DFT results

TS for the homogeneous vapor-phase exchange of ligands that converts Al(C2H5)2Cl and Zn(C2H5)2 into Al(C2H5)3 and Zn(C2H5)Cl, singlet reaction channel; ωB97X-D3(BJ); forming Zn–Cl bond length 4.21 Å; Mayer bond index for the forming Zn-Cl bond 0.00